Within DFT (r2SCAN), Zn2NiCoSc2 in C2/m, monoclinic is found to have a R(589 nm) of 57.20 %, an index of refraction n for 589 nm light of 2.918, a 589 nm extinction coefficient of 3.453, an index of refraction n for 193 nm light of 1.401 and a 193 nm extinction coefficient of 1.748.

Ir3Ru in Pm-3m, cubic (on the lattice of ZrIr3) was studied in PBEsol+SOC, where its calculated VBM–CBM gap equals 0.0 eV.